{"formula": "palladium monosilicide (PdSi)", "sg": "P213, #198", "case": "As-for-Si substitution, 1/16 substitution", "xc": "r2SCAN", "near-Fermi-level density of states (DOS, window half-width ≈ 0.4 eV) [states/eV per atom]": 0.352}
{"formula": "NiTa3Si4", "sg": "Pm, #6", "xc": "r2SCAN", "near-Fermi-level density of states (DOS, window half-width ≈ 0.4 eV) [states/eV per atom]": 0.401}
{"formula": "ZrHfAl4C5", "sg": "R3m, #160", "case": "neutral Hf antisite on the Al site (site 2 of 4), periodic cell with 33 atoms", "xc": "r2SCAN", "near-Fermi-level density of states (DOS, window half-width ≈ 0.4 eV) [states/eV per atom]": 0.103}
{"formula": "rhodium metal (Rh)", "sg": "Fm-3m, #225", "case": "neutral N in an interstitial position, periodic cell with 27 atoms", "xc": "PBEsol", "near-Fermi-level density of states (DOS, window half-width ≈ 0.4 eV) [states/eV per atom]": 1.322}